DFT results

| formula | symmetry | system | theory | remark | result | measured |
|---|---|---|---|---|---|---|
| ordered GaSe₀.₅S₀.₅ | P6̄m2 | - | HSE06@PBE | - | computed band gap 1.88 eV | - |
| AlBi₂FeO₆ | R3 | (0001) biaxial strain, ε∥ = +2%, ε⊥ = 0 | PBEsol | not the ground state | mean nearest-neighbour distance 2.010 Å; shortest Bi nearest-neighbour distance 2.279 Å; maximum first-shell bond length around bismuth 2.531 Å | - |
| ordered Ga₀.₅Al₀.₅P | P3m1 | in the unit cell of GaAlAs₂ | PBEsol | - | bulk modulus 50 GPa | - |
| MnS2 | Pnnm | +1.5% biaxial strain in the (001) plane | PBE | - | maximum first-shell bond length around sulfur 2.416 Å; out-of-plane strain normal to (001) -0.672 % | - |
| TlI | - | sheet, +1.5% biaxial strain in its plane | PBE0@PBE | - | computed band gap 4.27 eV | - |
| 4H-CSi | P6₃mc | (0001) biaxial strain, ε∥ = +2.4%, ε⊥ = 0 | r2SCAN | - | strain energy 22.08 meV atom⁻¹; average in-plane stress (σxx + σyy)/2 (tensile > 0) 13.54 GPa | - |
| PtS2 | - | sheet | PBEsol | - | ionization energy 6.33 eV | - |
| Ge₃N₄ | P31c | - | r2SCAN | - | average volume per atom 12.4 A^3/atom | - |
| Cd4Hg2SeS5 | P3m1 | - | r2SCAN | - | computed band gap 0.59 eV | - |
| PtS₄W | P2/m | - | MS2 | - | DOS within ~0.2 eV of EF 0.464 states/eV per atom | - |
| OZn | F4̄3m | (111) biaxial strain, ε∥ = +2%, ε⊥ = 0 | PET-MAD-S 1.6 (machine-learned potential) | - | lowest optical-branch frequency at the BZ center (negative for an imaginary mode) 359.8 cm-1 | - |
| ScAlN2 | C2/m | - | PBEsol | - | computed band gap 1.40 eV | - |
| NbO₆TaTl₂ | P4/mmm | +2% axial strain in the [110] direction | PBEsol | doubtful: the gap is so narrow that the bands may be crossed or inverted | computed minimum direct energy gap 0.021 eV | - |
| beta-NiZn | Pm3̄m | uniaxial strain ∥ [001]: -3.6%, transverse dimensions constant | r2SCAN | doubtful | strain energy 8.678 meV atom⁻¹ | - |
| As₅O₉Rb₃ | P31m | - | BLYP | - | computed minimum direct energy gap 3.164 eV | - |
| Sc3GaO6 | R32 | R32 order with 38% unlike pairs | PBE | - | average volume per atom 11.5 A^3/atom | - |
| Ir₂La₃ | R3̄ | - | WC | - | DOS within ~0.4 eV of EF 0.807 states/eV per atom | - |
| CuPt-ordered GaAlAs2 | R3m | - | GFN1-xTB (tight binding) | - | Debye temperature from elastic constants 297.9 K | - |
| Ag₃Ta | Pm3̄m | in the unit cell of TaRu₃ | PBEsol | - | mean nearest-neighbour distance 2.726 Å; average nearest-neighbor distance at the 12-coordinate Ag site 2.726 Å | - |
| Ge | I4/mmm | Immm starting geometry | PBEsol | - | DOS within ~0.4 eV of EF 0.454 states/eV per atom; E − E(diamond structure) 255.4 meV atom⁻¹ | - |
| HfTiO4 | I-4m2 | - | r2SCAN | - | computed band gap 2.62 eV | HfTiO4 (orthorhombic, Pbcn): optical gap = 3.42 eV (nanostructure, nanocrystalline sputtered film, allowed indirect transition, optical transmission) |
| WMo2ReS8 | P3m1 | - | PBE+D3(BJ) | - | a 3.147 Å; c-axis length 24.02 Å; D_calc 6.597 g/cc; mean nearest-neighbour distance 2.400 Å; shortest S nearest-neighbour distance 2.393 Å; maximum first-shell bond length around sulfur 2.407 Å | - |
| F₂Sn | P4₁2₁2 | starting from the P212121 structure | PBE | - | computed minimum direct energy gap 3.853 eV | - |
| GeSb₂Se₂Te₂ | - | 2D sheet | rVV10 | - | lowest optical-branch frequency at the BZ center (negative for an imaginary mode) 28.66 cm-1 | - |